When a surface O atom (bonded to Si, and to Hf of the adsorbate; 0.3 Å below the adsorbate-free surface's top heavy atom) beside the adsorbed product of the step O-H* + HfI4 → O-HfI3* + HI on α-cristobalite SiO₂(101) surface with 4.9 single silanol groups per nm² (surface coverage 0.61 nm⁻²) is calculated with r²SCAN+rVV10 (remark: the product may have lower forms), the bond length O-Si is 1.62 Å and the bond length O-Hf (to the adsorbate) is 1.91 Å.
When the Oᵢ–Oᵢ complex in beta-trisilicon tetranitride (charge state 0, C1 symmetry) is calculated with HSE06 at r²SCAN's lattice (remark: further local modes may be missing), the bond length O-Si (the 2nd shortest at the defect) is 1.601 Å, the bond length O-Si (the shortest at the defect) is 1.576 Å and the bond length N-N (at the defect) is 1.231 Å.
When a surface O atom (bonded to Si, and to C of the adsorbate; level with the adsorbate-free surface's top heavy atom) beside reacted CF2 (turned into CHF2 (with H from the slab, on O)) on OH/H-terminated Si(100)-(2×1) (one of each per dimer, all OH on the same side of the dimer row) (surface coverage 0.85 nm⁻²) is calculated with r²SCAN+rVV10 (remark: other products may be lower), the bond length O-Si is 1.69 Å and the bond length O-C (to the adsorbate) is 1.36 Å.
When a surface O atom (bonded to Si, and to Hf of the adsorbate; level with the adsorbate-free surface's top heavy atom) beside the adsorbed product of the step O-H* + Hf(NMe2)4 → O-Hf(NMe2)3* + HNMe2 on Si0.5Ge0.5(100), with OH on each dimer's Si and H on its Ge, on alternate sides of the row (coverage 0.82 per nm²) is calculated with r²SCAN+rVV10 (remark: one random arrangement of the alloy; the product may have lower forms), the bond length O-Si is 1.62 Å and the bond length O-Hf (to the adsorbate) is 1.98 Å.